Simulation summary

At the DFT-r2SCAN level, Li substituting for Zn (next to 4 Ta and 8 Zn) in TaCuZn2 (P4mm) (1 in 16) shows a lattice constant a of 2.810 Å, a lattice parameter c of 7.190 Å, an average distance from the impurity site to the 12 nearest atoms of 2.755 Å and an atomic volume change ΔΩ/Ω_0 of -0.025 %. According to r2SCAN+D3(BJ), substitutional carbon on the oxygen site in lanthanum tin oxide La₅Sn₃O (P6₃/mcm) (substituted fraction x = 1/4) has an electronic DOS in a window of about ±0.4 eV centered on the Fermi energy of 0.516 states/eV per atom. According to DFT-PBEsol, intermetallic Co₇Al₁₂ (P1̄) has an electronic DOS in a window of about ±0.4 eV centered on the Fermi energy of 0.608 states/eV per atom. At the DFT-HSE06 level, the (100) surface plane of magnesium iridium silicide Mg₂IrSi₂ (P4/mbm) (9.3 Å thick film) shows a work function of 4.02 eV. At the r2SCAN+rVV10 level, the (100) surface plane of scandium rhodium silicide ScRh₂Si₂ (I4/mmm) (3.9 Å thick film) (remark: doubtful: it includes the strain energy of another functional's geometry) shows a γ_surf of 2.23 J/m². According to DFT-HSE06, intermetallic YAgCu (I4mm) (remark: doubtful: it includes the strain energy of another functional's geometry) has a formation energy per atom of -0.25 eV/atom. At the SCAN+rVV10 level, Ta₃TiRu₂Rh₂Co₄Al₄ (Fmm2) (remark: doubtful: it includes the strain energy of another functional's geometry) shows an alloy formation enthalpy from the P4̄m2 parent compounds Ti₂RuRhCo₂Al₂ and Ta₂RuRhCo₂Al₂ of -0.932 meV atom⁻¹. According to MACE-MPA-0 (machine-learned potential), SrHOI (Pnma) has a volume per atom of 23.7 Å³/atom. According to DFT-r2SCAN, the (11-20) surface of YAgSe2 (P-3m1) (8.0 Å film) has an electron affinity (EA) of 3.67 eV. At the DFT-PBEsol level, the hafnium tungsten ruthenium oxide HfW₂RuO₈ (Cmm2) shows a θ_D from elastic constants of 498.1 K. At the DFT-HSE06 level, substitutional gallium on the tin site (site 2 of 2) in MgGeSn₂O₆ (R3) (substituted fraction x = 1/8) shows a calculated energy gap between occupied and unoccupied states of 1.316 eV, a M_tot per cell of 1 Bohr magnetons and a maximum site-projected spin moment of 0.330 Bohr magnetons. According to r2SCAN+SOC, the lanthanum ruthenium germanide LaRuGe (P4/nmm) (remark: doubtful: it includes the strain energy of another functional's geometry) has a formation energy per atom of -0.75 eV/atom. According to DFT-HSE06, a neutral boron-on-nickel antisite (site 2 of 3) in nickel boride Ni₇B₃ (P6₃mc) (Ni-rich limit, 40-atom supercell) (remark: doubtful: it includes the strain energy of another functional's geometry) has a formation energy of 2.74 eV. According to DFT-HSE06, the (010) surface plane of barium silver nitride Ba₄Ag₂N (P2₁/m) (11.5 Å thick film) (remark: doubtful: the cells may differ in a second way, such as a distortion that only some of them made, so their differences needn't come from the stated change) has an electronic DOS in a window of about ±0.2 eV centered on the Fermi energy of 0.727 states/eV per atom. At the DFT-HSE06 level, the (110) surface plane of intermetallic NbNi (P4/mmm) (13.4 Å thick film) shows a calculated bandgap of 0.00 eV. According to DFT-HSE06, the (110) surface of Ir8Co (I4/mmm) (11.4 Å film) has a calculated bandgap of 0.00 eV. At the DFT-r2SCAN level, the (010) surface plane of ordered Mg₀.₅Zn₀.₅Te (Pna2₁) (4.4 Å thick film) shows an ionization potential (IP) of 6.10 eV. According to SevenNet-0+D3(BJ) (machine-learned potential), LaPbO₂Cl (P2₁/m) has a lowest zone-center optical phonon frequency (negative if imaginary) of 59.01 cm-1. At the MACE-MPA-0 (machine-learned potential) level, the (110) surface plane of indium aluminum phosphide In₂AlP₃ (Cmc2₁) (8.0 Å thick film) shows a γ_surf of 0.58 J/m². At the DFT-r2SCAN level, PtPdF5 (C2/c) shows an electronic DOS in a window of about ±0.4 eV centered on the Fermi energy of 0.408 states/eV per atom. According to mBJ, a neutral Kr interstitial in GaBP2 (P-4m2) (32-atom cell) has a calculated maximum gap around the Fermi energy of 0.860 eV and a calculated energy gap between occupied and unoccupied states of 0.860 eV. At the BEEF-vdW level, Ni substituting for Cu (7-fold site) in SrCu3Ge2 (P63/mmc) (1 in 18) shows an electronic DOS in a window of about ±0.4 eV centered on the Fermi energy of 0.399 states/eV per atom. According to DFT-HSE06, the (110) surface plane of tungsten ruthenium germanide WRuGe₂ (Fm3̄m) (4.3 Å thick film) has a calculated bandgap of 0.00 eV. At the rVV10 level, FeTaNbS6 (P1) shows a formation energy per atom of -0.98 eV/atom. According to OFR2, a neutral Pd vacancy (next to 4 La and 8 Pd) in LaZrPd6 (P4/mmm) (32-atom cell) has an electronic DOS in a window of about ±0.4 eV centered on the Fermi energy of 0.206 states/eV per atom. According to DFT-r2SCAN, the (101) surface plane of niobium chromium nitride NbCrN (P4/nmm) (5.5 Å thick film) has a γ_surf of 3.66 J/m². At the DFT-HSE06 level, the (110) surface of Pb5SnS6 (P2/m) (10.8 Å film) shows a calculated bandgap of 1.16 eV. According to PBEsol+D3(BJ), the (100) surface plane of GaB₄As₅ (Imm2) (3.5 Å thick film) has a calculated direct band gap of 1.372 eV. At the DFT-PBEsol level, the (100) surface of VRh8 (I4/mmm) (8.0 Å film) shows a work function of 4.57 eV. At the DFT-PBEsol level, intermetallic Ti₃FeCoZn (I4/mmm) shows a formation energy per atom of -0.35 eV/atom. According to MS0, a sheet of PdSeO3 (C2/m) (3 layers) has an electron affinity (EA) of 4.25 eV. According to r2SCAN+rVV10, In substituting for Ge (site 1 of 6) in Ge3Si (R3m) (1 in 24) has a substitution energy E_sub of 0.84 eV.